[r2SCANh] ordered Cs0.75Rb1.25S (space group Pm, no. 6): calculated bandgap energy = 3.0 eV
[PBEsol+D3] Ba2AuP (space group R-3m, no. 166): calculated smallest valence-to-conduction band gap at the same k-point = 0.657 eV
[r²SCAN] NiPd2In3 (space group P-3m1, no. 164): formation energy from the elements = -0.4 eV/atom
[PET-OMAD-S (machine-learned potential)] β-silicon nitride, applied [0001]–[11-20] shear of +3.38%: E_strained − E_unstrained = 3.335 meV atom⁻¹, stress in shear = 3.009 GPa